DFT results

When a sheet of HfTaS₂TeSe is calculated with r2SCAN+rVV10 (remark: doubtful: it includes the strain energy of another functional's geometry), the mixing energy relative to isostructural HfTaS₂Se₂ and HfTaS₂Te₂ sheets is 1.145 meV per atom.